Simulation summary

tetragonal PtNiCu₆ (P4/mmm), +4.5% biaxial strain in the (001) plane by PBE -> relative change in the (001) interplanar spacing -7.276 %
chalcopyrite AgInSe₂, +1% biaxial strain in the (001) plane by PBEsol -> relative change in the (001) interplanar spacing -1.511 %
tetragonal Sr₂TiRuO₆ (P4/mmm), -0.75% biaxial strain in the (001) plane by PBE -> relative change in the (001) interplanar spacing 0.498 %
YSiGeNbS8 (I-4m2), -1% biaxial strain in the (001) plane by LDA -> relative change in the (001) interplanar spacing 0.544 %
α-Zn3P2 (P42/nmc), +2% biaxial strain in the (001) plane by PBEsol -> relative change in the (001) interplanar spacing -2.153 %
tetragonal AgInCr₂O₈ (I-4), +1.6% biaxial strain in the (001) plane by PBE (remark: doubtful) -> relative change in the (001) interplanar spacing -2.287 %
tetragonal Ag₃In₄ (I4/mmm), -3% biaxial strain in the (001) plane by LDA -> relative change in the (001) interplanar spacing 3.472 %
tetragonal Sr₂ZrVO₆ (P4/mmm), +3% biaxial strain in the (001) plane by PBE -> relative change in the (001) interplanar spacing -1.616 %
SrRuO3 (I4/mcm), -1.5% biaxial strain in the (001) plane by PBEsol -> relative change in the (001) interplanar spacing 1.344 %
tetragonal MgV₂O₄ (I4₁/amd), -0.5% biaxial strain in the (001) plane by PBEsol -> relative change in the (001) interplanar spacing 0.641 %
cassiterite (SnO₂), -1% biaxial strain in the (001) plane by PBE -> relative change in the (001) interplanar spacing 0.708 %
tetragonal SnGeSe₄ (I-4), -0.75% biaxial strain in the (001) plane by PBE -> relative change in the (001) interplanar spacing 0.775 %
tetragonal MoAl₂ (I4₁/amd), +2% biaxial strain in the (001) plane by PBE -> relative change in the (001) interplanar spacing -2.254 %
tetragonal InSnTe₂ (P4/mmm), +1% biaxial strain in the (001) plane by r2SCAN -> relative change in the (001) interplanar spacing -0.361 %
tetragonal Sr₂HfZrO₆ (P4/mbm), +2.4% biaxial strain in the (001) plane by PBE -> relative change in the (001) interplanar spacing -1.137 %
tetragonal AgLi₃H₈N₄ (I-4), -3% biaxial strain in the (001) plane by PBEsol -> relative change in the (001) interplanar spacing 1.792 %
tetragonal In₂Fe₂CSe (P4mm), -0.8% biaxial strain in the (001) plane by PBEsol -> relative change in the (001) interplanar spacing 0.841 %
tetragonal HfTiVN₃ (I4mm), +1.2% biaxial strain in the (001) plane by PBEsol -> relative change in the (001) interplanar spacing -0.544 %
tetragonal Y₆AlC₂Pb (P4/mmm), -1% biaxial strain in the (001) plane by LDA -> relative change in the (001) interplanar spacing 0.350 %
rutile TiO₂ (P4₂/mnm), +0.5% biaxial strain in the (001) plane by PBEsol -> relative change in the (001) interplanar spacing -0.320 %
tetragonal Y₅Ni₂Bi (I4/mcm), +1.2% biaxial strain in the (001) plane by PBEsol -> relative change in the (001) interplanar spacing -1.612 %
SrNi2As2 (I4/mmm), +1% biaxial strain in the (001) plane by PBE -> relative change in the (001) interplanar spacing -2.422 %
tetragonal Cd₃F₂Br₄ (I4/mmm), +0.8% biaxial strain in the (001) plane by PBEsol -> relative change in the (001) interplanar spacing -0.195 %
chalcopyrite ZnGeAs₂, +1.5% biaxial strain in the (001) plane by r2SCAN -> relative change in the (001) interplanar spacing -1.402 %